When NaTlCa2F8 [Pmmm, No. 47] is calculated with DFT-r2SCAN, the me*[010] is 0.81 m_0, the electron effective mass along the a axis is 0.84 m_0 and the electron effective mass along the c axis is 1.7 m_0.
We ran DFT-r2SCAN on EuCO2Cl [C2/m] and found that its me*[010] is 6.7 m_0 and its me* at 3° from a is 7.0 m_0.
We ran DFT-r2SCAN on RuOsTe4 [P2/m, No. 10] and found that its electron effective mass along [101] is 0.36 m_0, its me*[010] is 1.1 m_0 and its electron m* at 11° relative to [10−1] is 4.9 m_0.
We ran r²SCAN+rVV10 on Tl2AcSbTe4 [P2/m, No. 10] and found that its me*[010] is 0.098 m_0, its electron m* at 4° relative to [101] is 0.16 m_0 and its electron m* at 7° relative to [10−1] is 0.88 m_0.
When strontium manganese trioxide [C2/c, No. 15] is calculated with r²SCAN+U, the effective mass of electrons at an angle of 10° to the normal of the ab plane is 1.4 m_0, the me* at 10° from a is 5.8 m_0 and the me*[010] is 12 m_0.
We ran r²SCAN+U on LiNiAcF6 [P312, No. 149] and found that its electron mass m* in the basal (ab) plane is 36 m_0 and its electron effective mass along the c axis is 14 m_0.
We ran r²SCAN+rVV10 on K4PoSe [P4/mmm, No. 123] and found that its electron mass m* in the basal (ab) plane is 0.32 m_0 and its electron effective mass along the c axis is 0.29 m_0.
When Bi7Ti4TaO21 [C2, No. 5] is calculated with DFT-r2SCAN, the me*[010] is 1.0 m_0 and the electron effective mass along the c axis is 1.3 m_0.